With DFT-r2SCAN, we obtain for rhombohedral Hf3Co8Ga [R3m] a ΔEf of -0.26 eV per atom.

With r2SCAN+rVV10, we obtain for monoclinic LiTlSnTe2 [C2/m] a ΔEf of -0.52 eV per atom.

With DFT-r2SCAN, we obtain for tetragonal TlPbYF6 [P42nm] a ΔEf of -3.17 eV per atom.

Calculations on trigonal NaCdGaF6 [P-31c] with DFT-r2SCAN yield a ΔEf of -2.81 eV per atom.

With DFT-r2SCAN, we obtain for Ca2Pd3Ga [R-3m] a ΔEf of -0.81 eV per atom.

With r2SCAN+rVV10, we obtain for monoclinic TlBiCuCl6 [C2] a ΔEf of -1.05 eV per atom.

With DFT-r2SCAN, we obtain for orthorhombic Sr2IrPdIn4 [Amm2] a ΔEf of -0.61 eV per atom.

Calculations on Ba3CaI8 [Cm] with r2SCAN+rVV10 yield a ΔEf of -1.98 eV per atom.

Calculations on orthorhombic Sc3Fe2Si3 [Cmcm] with DFT-r2SCAN yield a ΔEf of -0.68 eV per atom.

With DFT-r2SCAN, we obtain for trigonal Ru2IrO6 [P321] a ΔEf of -1.03 eV per atom.

With DFT-r2SCAN, we obtain for CaPdAuGa2 [P4/nmm] a ΔEf of -0.71 eV per atom.

With DFT-r2SCAN, we obtain for tetragonal FeRh2Ir5 [I4/mmm] a ΔEf of -0.05 eV per atom.

With DFT-r2SCAN, we obtain for trigonal RbTlPuF6 [P-31c] a ΔEf of -3.24 eV per atom.

With DFT-r2SCAN, we obtain for trigonal CoNi2Cu2 [P-3m1] a ΔEf of 0.03 eV per atom.

Calculations on tetragonal Li3AuO2 [P42/mnm] with DFT-r2SCAN yield a ΔEf of -1.53 eV per atom.

With DFT-r2SCAN, we obtain for triclinic CsHSeO3 [P-1] a ΔEf of -1.29 eV per atom.

Calculations on Li2PtCl6 [Pnnm] with DFT-r2SCAN yield a ΔEf of -1.29 eV per atom.

With r2SCAN+rVV10, we obtain for triclinic Tl3NbS4 [P-1] a ΔEf of -0.77 eV per atom.

Calculations on hexagonal Y3IrPd2In3 [P-62m] with DFT-r2SCAN yield a ΔEf of -0.85 eV per atom.

With DFT-r2SCAN, we obtain for tetragonal Ca2Pt7InP3 [I-4m2] a ΔEf of -0.95 eV per atom.

Calculations on trigonal Ti10Sn6Sb [P-31m] with DFT-r2SCAN yield a ΔEf of -0.44 eV per atom.

With DFT-r2SCAN, we obtain for rhombohedral Nb3V3Ir2 [R32] a ΔEf of -0.48 eV per atom.

With r2SCAN+rVV10, we obtain for tetragonal Y4SnSb2 [I-42d] a ΔEf of -1.11 eV per atom.

Calculations on NaAgCrCl6 [C2] with r2SCAN+U yield a ΔEf of -1.24 eV per atom.

Calculations on TiPtCuIn [F-43m] with DFT-r2SCAN yield a ΔEf of -0.53 eV per atom.

With DFT-r2SCAN, we obtain for monoclinic Li2Sn2S3 [C2/m] a ΔEf of -0.89 eV per atom.

Calculations on La5Cu3 [P4/mmm] with DFT-r2SCAN yield a ΔEf of -0.09 eV per atom.

With r2SCAN+rVV10, we obtain for trigonal PbCuInCl6 [P-31c] a ΔEf of -1.23 eV per atom.

Calculations on monoclinic Rb2ZnO2 [P21/c] with DFT-r2SCAN yield a ΔEf of -1.43 eV per atom.

With DFT-r2SCAN, we obtain for tetragonal Na3Mg2F7 [I4/mmm] a ΔEf of -3.37 eV per atom.

With DFT-r2SCAN, we obtain for CaLa2Y4 [R-3m] a ΔEf of 0.04 eV per atom.

With DFT-r2SCAN, we obtain for tetragonal CaY2Zn3 [P4/mmm] a ΔEf of -0.34 eV per atom.